| Compound | Symmetry | Functional | Result | experiment |
|---|---|---|---|---|
| TiCuAl₂ | #160 | EAM (force field) | shear modulus (Hill average) 31.09 GPa; Young's modulus (Hill average) 82.91 GPa; elastic constant C11 137.3 GPa; elastic constant C12 68.07 GPa; elastic constant C13 50.70 GPa; elastic constant C33 134.6 GPa | - |
| RhCo₂Ni | #25 | PET-OMat-S (machine-learned potential) | shear modulus (Hill average) 91.48 GPa; Young's modulus (Hill average) 229.3 GPa; Poisson's ratio (Hill average) 0.253; longitudinal speed of sound in a polycrystal 5.307 km/s; transverse speed of sound in a polycrystal 3.051 km/s; elastic Debye temperature 443.0 K | - |
| TaNbMoP3 | P3m1 | PET-MAD-S 1.6 (machine-learned potential) | shear modulus (Hill average) 116.1 GPa; Young's modulus (Hill average) 285.4 GPa; elastic constant C11 279.6 GPa; elastic constant C12 92.06 GPa; elastic constant C13 122.4 GPa; elastic constant C33 370.6 GPa | - |
| GeSSe | #156 | PET-OMat-S+D3(BJ) (machine-learned potential) | shear modulus (Hill average) 17.76 GPa; Young's modulus (Hill average) 45.90 GPa; elastic constant C11 112.5 GPa; elastic constant C12 43.78 GPa; elastic constant C13 16.84 GPa; elastic constant C33 30.51 GPa | - |
| FeSi-type rhodium monosilicide | - | PBEsol | shear modulus (Hill average) 95.41 GPa; Young's modulus (Hill average) 253.6 GPa; elastic constant C11 361.4 GPa; elastic constant C12 189.9 GPa; elastic constant C44 102.5 GPa; Poisson's ratio (Hill average) 0.329 | - |
| Ga₆Al₂N₇P | #8 | PET-OMat-S (machine-learned potential) | shear modulus (Hill average) 86.77 GPa; Young's modulus (Hill average) 217.9 GPa | - |
| rutile tin(IV) oxide | - | PBEsol | shear modulus (Hill average) 71.73 GPa; Young's modulus (Hill average) 190.2 GPa | shear modulus = 101.8 GPa (rutile), Young's modulus = 263 GPa (298 K) |
| Ca2Si | Fm-3m | BLYP+D3(BJ) | shear modulus (Hill average) 25.98 GPa; Young's modulus (Hill average) 64.68 GPa; elastic constant C11 88.38 GPa; elastic constant C12 19.15 GPa; elastic constant C44 21.41 GPa | - |